Computed values

MgNb2Ir3(110) surface (space group P4/mmm), 4.1 Å thick | r2SCAN+SOC (remark: doubtful) | density of states N(E) averaged over approximately EF ± 0.2 eV 0.702 states/eV per atom
Ir5CuAl4(110) surface (space group P4/mmm), 8.4 Å thick | HISS | density of states N(E) averaged over approximately EF ± 0.2 eV 0.381 states/eV per atom
BaPdGe2(11-20) surface (space group R-3m), 4.3 Å thick | r²SCAN (remark: doubtful) | density of states N(E) averaged over approximately EF ± 0.2 eV 0.495 states/eV per atom
YSc2Ni3 (space group P4/mmm) | r²SCAN | density of states N(E) averaged over approximately EF ± 0.2 eV 0.651 states/eV per atom
Ge5Te6(110) surface (space group C2/m), 5.8 Å thick | r²SCAN (remark: doubtful: the cells may differ in a second way, such as a distortion that only some of them made, so their differences needn't come from the stated change) | density of states N(E) averaged over approximately EF ± 0.2 eV 0.425 states/eV per atom
La4HfAs5 (space group I4) | PBEsol | density of states N(E) averaged over approximately EF ± 0.2 eV 0.240 states/eV per atom
Zr2CoGe2 (space group C2/m) | r²SCAN | density of states N(E) averaged over approximately EF ± 0.2 eV 0.617 states/eV per atom
Au3Cu2 (space group Immm), (001) surface, 7.5 Å film | TM | density of states N(E) averaged over approximately EF ± 0.2 eV 0.307 states/eV per atom
SmNi2Ge2 (space group I4/mmm), (100) surface, 4.1 Å film | HSE06 | density of states N(E) averaged over approximately EF ± 0.2 eV 0.295 states/eV per atom | spin polarization ratio near the Fermi energy 31.36 %
LaPdZnGe2 (space group I-4m2), (100) surface, 6.3 Å film | r²SCAN (remark: doubtful: the cell's symmetry or starting geometry may have kept it from a lower structure) | density of states N(E) averaged over approximately EF ± 0.2 eV 0.507 states/eV per atom
TiCoAl(10-10) surface (space group P63/mmc), 3.6 Å thick | PBEsol | density of states N(E) averaged over approximately EF ± 0.2 eV 1.170 states/eV per atom
ordered Ta0.2Nb0.8Mo(110) surface (space group P4/mmm), 9.0 Å thick | r²SCAN (remark: doubtful) | density of states N(E) averaged over approximately EF ± 0.2 eV 0.872 states/eV per atom
Au5In2Sb2(11-20) surface (space group P-3m1), 4.1 Å thick | HISS | density of states N(E) averaged over approximately EF ± 0.2 eV 0.268 states/eV per atom
Pb2RuBiO6 (space group P21/c), (001) surface, 16.6 Å film | vdW-DF2 (remark: not the ground state) | density of states N(E) averaged over approximately EF ± 0.2 eV 0.205 states/eV per atom | spin polarization ratio near the Fermi energy 7.97 % | largest single-site spin moment (m_max) 1.814 Bohr magnetons
V9Mo2(110) surface (space group C2/m), 11.9 Å thick | rev-vdW-DF2 | density of states N(E) averaged over approximately EF ± 0.2 eV 1.358 states/eV per atom
Sc4PtNi3 (space group R-3m) | r2SCAN+rVV10 | density of states N(E) averaged over approximately EF ± 0.2 eV 0.638 states/eV per atom